DFT results

Crystal  Space group  Case  experiment  Theory  Remark  Result
Sn2ZnCdCu4S8(001) surface  P-42m, No. 111  terminated by half a plane of Cu over 2 S and ZnSn and, on the other side, terminated by half a plane of Cu over 2 S and CdSn  -  r²SCAN  -  mean E_surf 0.37 J m⁻²; isotropic part of the mean tensile surface stress -0.1 N/m
Al2Ag2TeS3  C2, No. 5  V_S defect, Wyckoff position 4c at (0.25, 0.29, 0.7)  -  r²SCAN with HSE06 band edges  -  zero-phonon line for hole capture in charge state -1 2.29 eV; dFC (hole capture, initial charge state -1) 0.30 eV; mean phonon energy ħω for hole capture at q = -1 28 meV; Huang–Rhys factor S (lower bound, hole capture, q = -1) 10.8; classical hole capture barrier (q = -1) 3.31 eV; luminescence peak if a centre of charge -1 captures a hole radiatively 1.99 eV
aluminum arsenate  P3121, No. 152  Cl_O defect, Wyckoff position 6c at (0.12, 0.71, 0.79)  -  r²SCAN with HSE06 band edges  -  zero-phonon line for hole capture in charge state -1 4.03 eV; dFC (hole capture, initial charge state -1) 1.11 eV; mean phonon energy ħω for hole capture at q = -1 64 meV; classical hole capture barrier (q = -1) 1.93 eV; luminescence peak if a centre of charge -1 captures a hole radiatively 2.92 eV; FWHM at 300 K of the luminescence from hole capture by a centre of charge -1 0.68 eV
C15 Zn2Zr(111) surface  Fd-3m, No. 227  terminated by Zr over Zn  -  r²SCAN  -  work function Φ 3.6 eV
CdZn7Se8  F-43m  Al on Zn's site, site 24g at 0.0 0.25 0.25  -  HSE06  further charges may be stable  (0/1+) level relative to the valence band maximum 2.19 eV; (0/1+) level's depth below the conduction band minimum 0.02 eV
elpasolite FeKCs2F6(100) surface  -  terminated by F over 2 Cs, from the bulk band edges  -  r²SCAN+U  -  ionisation energy 6.3 eV
intermetallic Mg5In3(111) surface  Fmmm, No. 69  terminated by half a plane of Mg over In, Mg and In and, on the other side, terminated by half a plane of Mg over In, Mg and Mg  -  r²SCAN  -  mean E_surf 0.68 J m⁻²; isotropic part of the mean tensile surface stress 1.0 N/m
thallium strontium manganese fluoride (Tl4SrMn3F12)  Im-3m, No. 229  (310) face, terminated by 2 F (out of 3 F) over Tl2Mn2F2, from the bulk band edges  -  r²SCAN+U  -  ionisation energy 5.0 eV
indium gallium zinc oxide  R3m, No. 160  Be_In defect  -  DD-RSH-CAM  -  emission bandwidth at 300 K for electron capture by a center of charge 0 0.70 eV
tin sesquisulfide(001) surface  P21/m, No. 11  terminated by Sn over S, from the bulk band edges  Sn2S3 (Pnma): electron affinity 3.56 eV (single crystal, 300 K, XPS and IPES)  r²SCAN+rVV10  -  conduction band minimum below the vacuum level 4.4 eV
disilicon dinitride oxide  -  migration of the F interstitial, orthorhombic, q = -1  -  RPA+ on HSE06's orbitals  this method missed its lab check  Em along [0 0 1] 1.01 eV
Heusler GaMnCo2(111) surface  -  terminated by half a plane of Mn over Co  -  r²SCAN  -  specific surface energy 2.4 J m⁻²
Fe3O5B(001) surface  P2/m, No. 10  terminated by O over 2 Fe, from the bulk band edges  -  r²SCAN+U  -  conduction band minimum below the vacuum level 3.8 eV
PbC2O4·2H2O  Pnma  (100) surface, ending in 2 O over 2 H  -  r²SCAN+rVV10  -  calculated energy gap at the surface 3.17 eV
strontium selenogallate(011) surface  Cccm, No. 66  terminated by 2 Se over Ga  -  r²SCAN+rVV10  -  direction-averaged surface stress (tensile positive) 0.7 N/m
HZO  P21, No. 4  Sb_Zr defect  -  r²SCAN with HSE06 band edges  -  zero-phonon line for hole capture in charge state -1 2.90 eV; dFC (hole capture, initial charge state -1) 1.01 eV; mean phonon energy ħω for hole capture at q = -1 63 meV; Huang–Rhys factor S (lower bound, hole capture, q = -1) 16.1; classical hole capture barrier (q = -1) 0.88 eV; luminescence peak if a centre of charge -1 captures a hole radiatively 1.89 eV